Crystal; Space group; Theory; Hill-averaged shear modulus G_H [GPa]; Hill Young's modulus E_H [GPa]; c11 [GPa]; c12 [GPa]; c44 [GPa]; VRH Poisson's ratio
Pd3Al7; Im-3m; SevenNet-l3i5 (machine-learned potential); 24.26; 68.22; 171.7; 95.29; 17.76; 0.406